Computed values

initial complex formed between Ta(CH₃O)(CH₃)₂Cl₂ and CH₃OH in the gas phase before protolytic cleavage to Ta(CH₃O)₂(CH₃)Cl₂ and CH₄, S = 0
functional: ωB97X-D3(BJ)
Ta–C distance (bond broken in the reaction): 2.21 Å
MBO(Ta–C) for the bond broken during the reaction: 0.97
H–O distance (bond broken in the reaction): 0.97 Å
MBO(H–O) for the bond broken during the reaction: 0.93
r_Ta–O (bond formed during the reaction): 2.30 Å
MBO of the Ta–O bond that forms in the reaction: 0.36

reactant complex (RC) for Ta(CH₃)₃Cl₂ + CH₃C(O)OH → Ta(CH₃C(O)O)(CH₃)₂Cl₂ + CH₄ (protolysis, gas phase), S = 0
functional: ωB97X-D3(BJ)
Ta–C distance (bond broken in the reaction): 2.17 Å
MBO(Ta–C) for the bond broken during the reaction: 1.10
H–O distance (bond broken in the reaction): 0.99 Å
MBO(H–O) for the bond broken during the reaction: 0.90
r_Ta–O (bond formed during the reaction): 2.42 Å
MBO of the Ta–O bond that forms in the reaction: 0.25